[PBEsol on r2SCAN+rVV10 geometries] Gd_Hf–V_O complex at the 180° (100) domain wall in orthorhombic Pca2_1 Hf0.5Zr0.5O2, tetragonal pattern reversed, polar layers in register, cations ordered in planes alternating along c, charge +1, defect at (0, 0, 0) and (0.25, -0.25, 0.25) of the non-polar parent cell, 3-fold O site, one defect per 51 Å² of wall, wall moving with O crossing the cation plane (remark: not checked against measurements): ΔE‡ for motion of the undefected domain wall, same area of wall = 0.116 eV